Crystal  Space group  Case  Functional  E_vac − E_CBM [eV]
monoclinic In2GaSb2As  Cm, no. 8  (010)-oriented surface, 9.0 Å thick film  PBE+D3(BJ)  3.7